compound	space group	functional	remark	energy of mixing from WB and FeB in the I41/amd structure [meV/atom]
monoclinic W3Fe5B8	C2, No. 5	OFR2	doubtful: it includes the strain energy of another functional's geometry	64.70